PBEsol gives TaNbTiN$_{3}$ (space group Amm2) a mass density of 9.789 g cm⁻³, an average nearest-neighbour interatomic distance of 2.178 Å, a lattice constant a of 2.804 Å, a b lattice parameter of 2.911 Å, a c lattice constant of 15.12 Å and an average distance from the Ti site to its 6 nearest neighbors of 2.176 Å.

HSE06 predicts that Ti2Pt2Ag2InAl (space group P-4m2) has a formation energy per atom of -0.58 eV/atom.

r2SCAN gives RbScZnBr6 (space group P312) a formation energy per atom of -1.77 eV/atom.

rVV10 predicts that MoTlOCl4 (space group C2) (+1.5% biaxial strain in the (100) plane) has a maximum local spin moment of 0.455 Bohr magnetons, a strain energy of 1.366 meV/atom and an avg. in-plane stress (+ = tension) of 0.586 GPa.

LDA predicts that SnGe3Te4 (space group P3m1) has a density of states within about 0.2 eV of the Fermi energy of 0.102 states/eV per atom.

HSE06 predicts that NbWPt2 (space group Pmmm) has a density of states within about 0.2 eV of the Fermi energy of 0.566 states/eV per atom and a Fermi velocity averaged over the Fermi surface of 4.973 10⁵ m/s.

PBEsol gives Mg$_{2}$AgInSe$_{4}$ (space group I$\bar{4}$2m) a formation energy per atom of -0.79 eV/atom.

HSE06 gives TiMo$_{5}$Ir$_{2}$ (space group P$\bar{4}$m2) (remark: doubtful: it includes the strain energy of another functional's geometry) a formation energy per atom of -0.23 eV/atom.